When hexagonal NbTa2HfN4 (space group P-6m2) (P-6m2-ordered, unlike-pair fraction 40%) is calculated with PBEsol, the ρ_calc is 13.45 g cm⁻³ and the mean NN distance is 2.195 Å. When 3R-NbS2 is calculated with PBE+D3(BJ), the ρ_calc is 4.705 g cm⁻³, the mean NN distance is 2.464 Å, the length of lattice vector a is 3.299 Å, the cell length c is 17.64 Å and the Nb-site bond length averaged over the 6 nearest neighbours is 2.466 Å. Experimentally, it has a density of 4.4 g/cm³ (rhombohedral, 298 K) and a = 3.33, c = 17.91 Å (rhombohedral). We ran PBEsol on cubic MnNdO3 (space group Pm-3m) (remark: not the ground state) and found that its ρ_calc is 7.499 g cm⁻³, its mean NN distance is 2.056 Å, its length of lattice vector a is 3.797 Å and its Mn-site bond length averaged over the 6 nearest neighbours is 1.898 Å. When CaCdLi10 (space group P6/mmm) is calculated with PBE, the ρ_calc is 1.384 g cm⁻³, the mean NN distance is 2.925 Å, the length of lattice vector a is 5.647 Å, the cell length c is 9.638 Å and the d_avg (Li site to first-shell neighbours) is 2.881 Å. We ran PBEsol on cubic Mn4NbTa (space group F-43m) and found that its ρ_calc is 10.75 g cm⁻³, its mean NN distance is 2.514 Å, its length of lattice vector a is 6.732 Å and its Mn-site bond length averaged over the 6 nearest neighbours is 2.380 Å. We ran PBEsol on Cs2Pb2F3Br3 (space group Pmm2) and found that its ρ_calc is 5.189 g cm⁻³, its mean NN distance is 2.699 Å, its length of lattice vector a is 5.124 Å, its b is 7.469 Å, its cell length c is 8.169 Å and its F-site bond length averaged over the 2 nearest neighbours is 2.458 Å. When tetragonal Sc2HgS4 (space group P-42m) is calculated with PBE, the ρ_calc is 3.670 g cm⁻³, the mean NN distance is 2.478 Å, the length of lattice vector a is 5.760 Å, the cell length c is 5.711 Å and the Sc-site bond length averaged over the 4 nearest neighbours is 2.460 Å. When hexagonal HgTe (space group P6_3/mmc) is calculated with r²SCAN, the ρ_calc is 7.470 g cm⁻³, the mean NN distance is 2.779 Å and the minimum distance from Hg to any other atom is 2.779 Å. When HgTe (F-43m) is measured, the density is 8.17 g/cm³.